Simulation summary

* TaAlO₄ (I4₁md): PBE (remark: doubtful) effective mass of electrons 1.20 m₀
* WSnTe4 (Imma): PBEsol volume per atom 31.0 Å3/atom
* LaYTa2O8 (C2), neutral Y-on-Ta antisite (site 2 of 2), 24-atom cell, from the pure elements: LDA (remark: doubtful) energy of formation 3.96 eV
* AlCu₂Co (R3̄m), neutral missing copper atom (VCu), 36-atom cell: r2SCAN density of states within about 0.4 eV of the Fermi energy 0.485 states/eV per atom, spin polarization ratio near the Fermi energy -36.93 %, net spin magnetisation per cell 16.45 Bohr magnetons, maximum local spin moment 2.003 Bohr magnetons